DFT results

Compound	Space group	Method	Wulff-shape surface energy Σγ_hkl A_hkl/ΣA_hkl [J/m²]	Degree of flatness of the equilibrium particle shape	Elongation of the Wulff shape	Wadell sphericity of the Wulff polyhedron	Nanoparticle formation energy (size 5 nm) [eV per atom]
TlS2	I4/mcm	r2SCAN+rVV10	0.35	1.15	1	0.95	-0.138